* C2 Si1 Ta1 [P3m1]: PBEsol bulk elastic modulus 208 GPa